Simulation summary

| Compound | Space group | Case | Functional | Remark | Result |
|---|---|---|---|---|---|
| m-hafnium oxide | - | complex formed by a Ta substitutional on Hf and a N substitutional on O, charge -1, spin 1/2, on the O site with 4 Hf at a mean 2.20 Å, about C1 symmetry, nucleus: Hf with 7 O at 2.05 to 2.24 Å, 3.44 Å from the atom with the most spin | DD-PBE0 on HSE06 geometries | - | integrated spin magnetization in the atom's Voronoi volume 0.009 electrons |
| 3C-SiC | F-43m | Ag on Si's site, 3C polytype, charge +1, spin 1, about C3v symmetry, nucleus: Ag with 4 C at 2.13 to 2.14 Å, part of the defect, 2.13 Å from the atom with the most spin | HSE06 | - | integrated spin magnetization in the atom's Voronoi volume 0.277 electrons; N_s↑ − N_s↓ in the atom's PAW sphere -0.007 electrons; N_p↑ − N_p↓ in the atom's PAW sphere 0.056 electrons; d-projected spin magnetization within the atom's PAW sphere 0.134 electrons; f-orbital spin population in the atom's PAW sphere 0.002 electrons |
| silicon (Si) | - | complex formed by Cu in an interstitial position and substitutional Ge, charge 0, spin 1/2, about C2v symmetry, nucleus: Si with 4 Si at 2.35 to 2.39 Å and 1 Cu at 2.42 Å, 2.42 Å from the atom with the most spin, mean of 2 alike | HSE06 | probably depends on the cell's size | integrated spin magnetization in the atom's Voronoi volume 0.017 electrons; N_s↑ − N_s↓ in the atom's PAW sphere 0.003 electrons; N_p↑ − N_p↓ in the atom's PAW sphere -0.001 electrons; d-projected spin magnetization within the atom's PAW sphere 0.004 electrons |